{"formula": "InGeSb", "sg": "Pnma", "case": "pair: In Sb", "xc": "a learned potential", "minimum ΔE_swap for one atom pair (MLIP energies and geometries, no DFT relaxation) [eV]": 1.49, "lowest alternative site-ordering energy with the crystal as zero, by MLIP on cells optimised with the MLIP and not DFT (smallest cells, or any cell when clearly below zero) [meV atom⁻¹]": 6}
{"formula": "Hf2Ta4W7", "sg": "R-3m", "case": "pair: Ta W", "xc": "a learned potential", "minimum ΔE_swap for one atom pair (MLIP energies and geometries, no DFT relaxation) [eV]": 0.39, "lowest alternative site-ordering energy with the crystal as zero, by MLIP on cells optimised with the MLIP and not DFT (smallest cells, or any cell when clearly below zero) [meV atom⁻¹]": 30}